Calculated properties

hexagonal rhenium boride Re<sub>3</sub>B<sub>4</sub> (space group P6<sub>3</sub>/mmc) by r2SCAN => modulus of rigidity (G) 249 GPa, Young modulus 605 GPa
tetragonal CaNi<sub>4</sub>Zn<sub>9</sub> intermetallic (space group I4/mcm) by r2SCAN => modulus of rigidity (G) 26 GPa, Young modulus 73 GPa
orthorhombic lead oxide PbO (space group Aem2) by r²SCAN+rVV10 => modulus of rigidity (G) 15 GPa, Young modulus 38 GPa
tetragonal mercury beryllium selenide Hg<sub>3</sub>BeSe<sub>4</sub> (space group I-42m) by r²SCAN+rVV10 => modulus of rigidity (G) 19 GPa, Young modulus 50 GPa
trigonal O<sub>12</sub>Sm<sub>2</sub>Te<sub>3</sub> (space group P-3m1) by r2SCAN => modulus of rigidity (G) 57 GPa, Young modulus 146 GPa
hexagonal hafnium rhenium nitride HfRe<sub>3</sub>N<sub>6</sub> (space group P6<sub>3</sub>/mcm) by r2SCAN => modulus of rigidity (G) 143 GPa, Young modulus 359 GPa
cubic titanium germanide TiGe (space group Fm-3m) by r2SCAN => modulus of rigidity (G) 38 GPa, Young modulus 102 GPa
monoclinic As<sub>2</sub>O<sub>7</sub>Zn<sub>2</sub> (space group C2/c) by r2SCAN => modulus of rigidity (G) 41 GPa, Young modulus 106 GPa
orthorhombic WMo<sub>2</sub>Ni<sub>3</sub>Pd<sub>3</sub> intermetallic (space group Pmmn) by r2SCAN => modulus of rigidity (G) 100 GPa, Young modulus 265 GPa
orthorhombic cesium hafnium sulfide Cs<sub>2</sub>HfS<sub>4</sub> (space group Pbca) by r²SCAN+rVV10 => modulus of rigidity (G) 13 GPa, Young modulus 34 GPa
tetragonal cadmium zinc beryllium telluride CdZnBe<sub>2</sub>Te<sub>4</sub> (space group I-4) by r2SCAN => modulus of rigidity (G) 28 GPa, Young modulus 71 GPa
rhombohedral PSTeTi<sub>2</sub> (space group R3m) by r²SCAN+D3 => modulus of rigidity (G) 35 GPa, Young modulus 87 GPa